DFT-r2SCAN run on Na2PdCr2O8 (space group P-1) finished: energy separation ΔE to the next valence band = 0.01 eV
DFT-r2SCAN run on Ra2LaPaO6 (space group #12) finished: energy separation ΔE to the next valence band = 0.02 eV
DFT-r2SCAN run on CaYCuSe3 (space group #63) finished: energy separation ΔE to the next valence band = 0.00 eV
r2SCAN+rVV10 run on C17H17N3O4 (space group #1) finished: energy separation ΔE to the next valence band = 0.80 eV
DFT-r2SCAN run on Ca2ZnP2 (space group #194) finished: energy separation ΔE to the next valence band = 0.00 eV
DFT-r2SCAN run on Nd3BiO4Cl4 (space group Pmm2) finished: energy separation ΔE to the next valence band = 0.28 eV
DFT-r2SCAN run on Sr2MgZn2Sn2(PO4)4 (space group #1) finished: energy separation ΔE to the next valence band = 1.35 eV
r2SCAN+rVV10 run on Ag2CdBr2Cl2 (space group #31) finished: energy separation ΔE to the next valence band = 0.03 eV
r2SCAN+rVV10 run on Rb3LiSe2 (space group Ibam) finished: energy separation ΔE to the next valence band = 0.00 eV
r2SCAN+rVV10 run on C10H13NO3 (space group P-1) finished: energy separation ΔE to the next valence band = 0.06 eV
DFT-r2SCAN run on K2PaSbO6 (space group #123) finished: energy separation ΔE to the next valence band = 0.00 eV
DFT-r2SCAN run on FrSc(CO3)2 (space group C2/c) finished: energy separation ΔE to the next valence band = 0.00 eV
DFT-r2SCAN run on CsRbGa2As2O7 (space group #44) finished: energy separation ΔE to the next valence band = 0.39 eV
r2SCAN+rVV10 run on Tl3Dy2AcTe6 (space group #12) finished: energy separation ΔE to the next valence band = 0.88 eV
r2SCAN+rVV10 run on C15H15NO4 (space group #2) finished: energy separation ΔE to the next valence band = 0.08 eV
r2SCAN+rVV10 run on C17H12FNO3 (space group #4) finished: energy separation ΔE to the next valence band = 0.00 eV
r2SCAN+rVV10 run on Cs2MgGeBr6 (space group #225) finished: energy separation ΔE to the next valence band = 0.44 eV
r2SCAN+rVV10 run on C13H16O4 (space group P21) finished: energy separation ΔE to the next valence band = 0.00 eV
r2SCAN+rVV10 run on C32H32N2O4Zn (space group C2) finished: energy separation ΔE to the next valence band = 0.00 eV
DFT-r2SCAN run on La3CrN5 (space group I4/mcm) finished: energy separation ΔE to the next valence band = 0.00 eV
DFT-r2SCAN run on sodium hexafluoroindate (Na3InF6) (space group #148) finished: energy separation ΔE to the next valence band = 0.00 eV
r2SCAN+rVV10 run on C12H16Cl2O3S (space group P-1) finished: energy separation ΔE to the next valence band = 0.10 eV
r2SCAN+rVV10 run on BaIn2Se4 (space group #66) finished: energy separation ΔE to the next valence band = 0.00 eV
r2SCAN+rVV10 run on Rb4LaNd3Se8 (space group #166) finished: energy separation ΔE to the next valence band = 0.00 eV